Simulation summary

Pt-Ni-Hg compound Pt4NiHg in P4/mmm, on the lattice of Pt4NiZn by HSEsol -> net magnetization 0.3 μB/atom